{"formula": "Rb8WP4", "sg": "Fd-3m", "xc": "r²SCAN+rVV10", "net magnetic moment μ [Bohr magnetons per atom]": 0.00}